DFT results

With PBE, we obtain for B2 rhodium aluminide (Pm-3m, no. 221) a mean atomic volume of 13.5 Å^3/atom. Calculations on ordered AuIn2Ga0.5Al0.5 (Amm2, no. 38) with r2SCAN yield a mean atomic volume of 22.4 Å^3/atom. With r2SCAN, we obtain for K2NaAlO3 (Cmme, no. 67) a mean atomic volume of 15.2 Å^3/atom. Calculations on Lu2O2S (P-3m1) with r2SCAN yield a mean atomic volume of 15.4 Å^3/atom. With r2SCAN, we obtain for CuTcO4 (Fd-3m, no. 227) a mean atomic volume of 12.9 Å^3/atom. Calculations on LiSr2Pt (Fm-3m, no. 225) with r2SCAN yield a mean atomic volume of 27.1 Å^3/atom. With r2SCAN, we obtain for Nd8CdS9F8 (I4/mmm, no. 139) a mean atomic volume of 18.3 Å^3/atom. With r2SCAN, we obtain for AcCuS2 (P21/c, no. 14) a mean atomic volume of 23.8 Å^3/atom. Calculations on TaS2Cl2 (C2/m) with r2SCAN+rVV10 yield a mean atomic volume of 25.2 Å^3/atom. With r2SCAN, we obtain for Ca3Ni8Cd (R-3m) a mean atomic volume of 15.2 Å^3/atom. Calculations on BaTa2O6 (P4/mmm) with r2SCAN yield a mean atomic volume of 14.1 Å^3/atom. Calculations on ThCr2Ge2C (P4/mmm, no. 123) with PBE yield a mean atomic volume of 15.0 Å^3/atom.